DFT results

We ran DFT (PBEsol) on a neutral oxygen interstitial in low cristobalite (SiO2) (24-site supercell) and found that its largest displacement of a host atom is 0.643 angstrom.
We ran DFT (PBEsol) on TiPdSi2 (Pmc21, no. 26) and found that its formation enthalpy is -0.56 eV per atom.
We ran r2SCAN meta-GGA on a neutral vanadium vacancy (site 2 of 3) in TaVN2 (P3, no. 143) (36-site supercell) and found that its DOS within ~0.4 eV of E_F is 0.273 states/eV per atom.
When a neutral phosphorus vacancy in B3 AlP (P-rich limit, 54-atom supercell) is calculated with DFT (PBEsol), the formation energy is 4.16 eV.
We ran DFT-LDA on an isolated sheet of Cd2HgCl6 and found that its ionisation energy is 7.90 eV.
We ran GFN1-xTB (tight binding) on B2NP (Cm) and found that its hole effective mass (harmonic mean over directions) is 0.433 m0.
We ran HSE03 on CdZnS2(11-20) (R3m, no. 160) (4.0 Å thick film) and found that its conduction band minimum below the vacuum level is 3.42 eV.
We ran DFT (PBEsol) on AuFeTe2(10-10) (P-3m1, no. 164) (3.6 Å thick film) (remark: doubtful) and found that its average nearest-neighbor distance is 2.610 angstrom, its slab thickness d between the centres of the outermost atoms is 2.096 angstrom and its closest atom–atom distance is 2.568 angstrom.